{"formula": "Ca2GaSn", "sg": "No. 38", "xc": "r²SCAN", "e-ph coupling constant": 0.201, "electronic mean free path ℓ at 300 K [nm]": 10.59}
{"formula": "YAgOS", "sg": "No. 166", "xc": "DSH+SOC", "calculated minimum direct band gap [eV]": 2.623}
{"formula": "Fr2AgYBr2Cl4", "sg": "No. 139", "xc": "GGA-PBEsol", "low-frequency dielectric constant": 11}
{"formula": "ScSbNi2O6", "sg": "No. 146", "xc": "optB86b-vdW", "remark": "not the ground state", "magnetic moment per atom [Bohr magnetons per atom]": 0.4}
{"formula": "Cs2HfBr6", "sg": "R-3m", "xc": "GGA-PBEsol", "volume [Å3/atom]": 35}
{"formula": "CrGe", "sg": "No. 198", "case": "+1% biaxial strain in the (001) plane", "xc": "rev-vdW-DF2", "magnetic moment per atom [Bohr magnetons per atom]": 0.5}
{"formula": "Si2Sb2TeSe5", "sg": "No. 1", "case": "at 1 GPa", "xc": "M06-SX", "calculated bandgap energy [eV]": 1.2}
{"formula": "HfV2Si6", "sg": "C222", "xc": "MS-PBEl", "enthalpy of formation [eV atom⁻¹]": -0.4}
{"formula": "La3Ge", "sg": "I4/mmm", "case": "on the lattice of La3Sn", "xc": "AM05", "near-Fermi-level density of states (DOS, window half-width ≈ 0.2 eV) [states/eV per atom]": 1.275, "avg. Fermi velocity v_F [10⁵ m/s]": 3.728}
{"formula": "CuGeTe", "sg": "Pmn21", "xc": "r²SCAN+SOC", "volume [Å3/atom]": 21}
{"formula": "SrAcAlO4", "sg": "No. 107", "xc": "HSE", "calculated minimum direct band gap [eV]": 4.873}
{"formula": "A15 V3Ga", "sg": "Pm-3n", "xc": "HISS", "volume [Å3/atom]": 13}